With HLE17, we obtain for tetragonal Zr₂Ti₂BiSb(100) surface in I4mm (6.0 Å thick film) a work function Φ of 4.15 eV.
Calculations on the (11-20) surface of SrAu3 in R-3m (7.0 Å film) with vdW-DF3-opt1 yield a work function Φ of 4.26 eV.
With MS0, we obtain for orthorhombic NbRhNi(100) surface in Amm2 (5.8 Å thick film) a work function Φ of 4.35 eV.
With HSE06 hybrid DFT, we obtain for monoclinic V₅Al₂(001) surface in C2/m (13.2 Å thick film) a work function Φ of 3.53 eV.
With r2SCAN meta-GGA, we obtain for orthorhombic ZrTa₂C(100) surface in Cmmm (4.8 Å thick film) a work function Φ of 4.35 eV.
With DFT (PBEsol), we obtain for the (10-10) surface of AuPd2InSn2 in P-3m1 (15.9 Å film) (remark: doubtful: the cells may differ in a second way, such as a distortion that only some of them made, so their differences needn't come from the stated change) a work function Φ of 4.62 eV.
Calculations on a (100) film of Ti2Pd2Ag (about 15 Å thick (on the ordered crystal's own axes)) with r2SCAN meta-GGA (remark: doubtful: the cells may be in different spin or electronic states, so their differences needn't come from the stated change) yield a work function Φ of 3.93 eV.
Calculations on trigonal Sc₂Au₃In(10-10) surface in P-3m1 (4.1 Å thick film) with DFT (PBEsol) yield a work function Φ of 3.86 eV.
With HISS, we obtain for hexagonal Ti₄AlC₂S(11-20) surface in P-6m2 (4.7 Å thick film) a work function Φ of 3.92 eV.
With HSE06 hybrid DFT, we obtain for rhombohedral LaPdAg₂In₄(10-10) surface in R-3m (5.4 Å thick film) a work function Φ of 3.80 eV.
Calculations on monoclinic Y₄CuIn(110) surface in P2₁/m (8.3 Å thick film) with r2SCAN+SOC (remark: doubtful: the cells may differ in a second way, such as a distortion that only some of them made, so their differences needn't come from the stated change) yield a work function Φ of 3.26 eV.
Calculations on cubic Co₄GaSe₈(001) surface in F-43m (10.0 Å thick film) with r2SCAN+rVV10 yield a work function Φ of 5.38 eV.